Na5RbH6 (P-62m) | SevenNet-l3i5 (machine-learned potential) (remark: doubtful: the cell and its end members may not have kept one structure) | mixing energy relative to NaH and RbH in the P63/mmc structure 39.9 meV/atom
NaRbH2 (Amm2) | r²SCAN+D4 (remark: doubtful: the cell and its end members may not have kept one structure) | mixing energy relative to NaH and RbH in the P63/mmc structure 58.66 meV/atom